| crystal | system | functional | result |
|---|---|---|---|
| second intermediate in the aqueous cleavage of the Si-N bond of SiF3-N(SiH3)2 (a cluster model of silicon nitride) by acid hydrolysis with H3O⁺ | 2 further explicit waters, etchant at 1 mol/L, associative path; at this point: adduct | ωB97M-V/SMD//B3LYP-D4 | Wiberg bond index of the Si–N bond to the leaving group 0.54; q_IAO(central Si) 2.01 e; leaving-nitrogen IAO charge -1.10 e; WBI(Si–O, new bond) 0.62 |
| the third transition state in the aqueous cleavage of the Si-N bond of SiF3-NHSiH3 (a cluster model of silicon nitride) by HF | 2 further explicit waters, etchant at 1 mol/L, associative path; at this point: Si-O forms | ωB97M-V/SMD//B3LYP-D4 | Wiberg bond index of the Si–N bond to the leaving group 0.47; q_IAO(central Si) 2.05 e; leaving-nitrogen IAO charge -0.96 e; Wiberg bond order (WBO) of the forming silicon–oxygen bond 0.05 |
| intermediate in aqueous HF etching of the Si-N bond of Si(OH)3-NH2, a silicon nitride cluster model | 1 further explicit water, etchant at 1 mol/L, associative path; at this point: adduct | ωB97M-V/SMD//B3LYP-D4 | Wiberg bond index of the Si–N bond to the leaving group 0.42; q_IAO(central Si) 1.92 e; leaving-nitrogen IAO charge -0.77 e; WBI(Si–F, new bond) 0.52 |
| first intermediate in the aqueous cleavage of the Si-N bond of Si(NHSiH3)(OH)2-NHSiH3 (a cluster model of silicon nitride) by HO2⁻ (keeping its O-O bond) | 3 further explicit waters, etchant at 1 mol/L, associative path; at this point: adduct | ωB97M-V/SMD//B3LYP-D4 | Wiberg bond index of the Si–N bond to the leaving group 0.70; q_IAO(central Si) 1.77 e; leaving-nitrogen IAO charge -1.17 e |
| first intermediate in the aqueous cleavage of the Si-N bond of Si(NH2)(OH)2-NHSiH3 (a cluster model of silicon nitride) by F⁻ with NH4⁺ | 3 further explicit waters, etchant at 1 mol/L, its parts already together, associative path; at this point: adduct | ωB97M-V/SMD//B3LYP-D4 | Wiberg bond index of the Si–N bond to the leaving group 0.74; q_IAO(central Si) 1.82 e; leaving-nitrogen IAO charge -1.18 e; WBI(Si–F, new bond) 0.43 |
| third transition state in the aqueous cleavage of the Si-N bond of SiF3-N(SiH3)2 (a cluster model of silicon nitride) by acetic acid | 3 further explicit waters, etchant at 1 mol/L, associative path; at this point: 2 H transfers | ωB97M-V/SMD//B3LYP-D4 | Wiberg bond index of the Si–N bond to the leaving group 0.60; q_IAO(central Si) 1.97 e; leaving-nitrogen IAO charge -1.25 e |
| the fourth intermediate in the aqueous cleavage of the Si-N bond of SiF3-NHSi(OH)3 (a cluster model of silicon nitride) by water (helped by H3PO4) | 3 further explicit waters, etchant at 1 mol/L, associative path; at this point: adduct | ωB97M-V/SMD//B3LYP-D4 | Wiberg bond index of the Si–N bond to the leaving group 0.41; q_IAO(central Si) 1.92 e; leaving-nitrogen IAO charge -0.96 e |
| second transition structure for hydrolytic Si-N bond cleavage by aqueous H3O⁺ in the SiF3-NHSiF3 cluster model of silicon nitride | 3 further explicit waters, etchant at 1 mol/L, associative path; at this point: H transfer | ωB97M-V/SMD//B3LYP-D4 | Wiberg bond index of the Si–N bond to the leaving group 0.72; q_IAO(central Si) 2.00 e; leaving-nitrogen IAO charge -1.23 e |
| third transition structure along the Si–N scission pathway for the aqueous reaction of OH⁻ with silicon nitride modeled as a SiF3-N(SiH3)2 cluster | 6 further explicit waters, etchant at 1 mol/L, associative path; at this point: 3 H transfers | ωB97M-V/SMD//B3LYP-D4 | Wiberg bond index of the Si–N bond to the leaving group 0.50; q_IAO(central Si) 1.88 e; leaving-nitrogen IAO charge -1.29 e |
| the first transition state in the aqueous cleavage of the Si-N bond of Si(CH3)(OH)2-NHSiH3 (a cluster model of SiCN) by F⁻ with NH4⁺ | 3 further explicit waters, etchant at 1 mol/L, its parts already together, associative path; at this point: Si-F forms | ωB97M-V/SMD//B3LYP-D4 | Wiberg bond index of the Si–N bond to the leaving group 0.79; q_IAO(central Si) 1.77 e; leaving-nitrogen IAO charge -1.18 e; Wiberg bond order (WBO) of the forming silicon–fluorine bond 0.15 |
| fourth intermediate in the aqueous cleavage of the Si-N bond of Si(OSiH3)2(NH2)-NHSiH3 (a cluster model of silicon oxynitride) by water (helped by NH3) | 3 further explicit waters, etchant at 1 mol/L, associative path; at this point: adduct | ωB97M-V/SMD//B3LYP-D4 | Wiberg bond index of the Si–N bond to the leaving group 0.42; q_IAO(central Si) 1.81 e; leaving-nitrogen IAO charge -0.95 e |
| the second intermediate in the aqueous cleavage of the Si-N bond of Si(NH2)(OH)2-NH2 (a cluster model of silicon nitride) by OH⁻ with N(CH3)4⁺ | 3 further explicit waters, etchant at 1 mol/L, its parts already together, associative path; at this point: adduct | ωB97M-V/SMD//B3LYP-D4 | Wiberg bond index of the Si–N bond to the leaving group 0.80; q_IAO(central Si) 1.79 e; leaving-nitrogen IAO charge -1.05 e |
| the transition state in the aqueous cleavage of the Si-N bond of Si(OH)3-NHSiH3 (a cluster model of silicon nitride) by water | no further explicit waters, etchant at 1 mol/L, direct path with no adduct; at this point: Si-O forms and Si-N breaks | ωB97M-V/SMD//B3LYP-D4 | Wiberg bond index of the Si–N bond to the leaving group 0.15; q_IAO(central Si) 1.84 e; leaving-nitrogen IAO charge -0.99 e; Wiberg bond order (WBO) of the forming silicon–oxygen bond 0.37 |
| second intermediate in the aqueous cleavage of the Si-N bond of Si(NH2)3-N(SiH3)2 (a cluster model of silicon nitride) by water (helped by acetic acid) | 3 further explicit waters, etchant at 1 mol/L, associative path; at this point: adduct | ωB97M-V/SMD//B3LYP-D4 | Wiberg bond index of the Si–N bond to the leaving group 0.65; q_IAO(central Si) 1.71 e; leaving-nitrogen IAO charge -1.33 e; WBI(Si–O, new bond) 0.55 |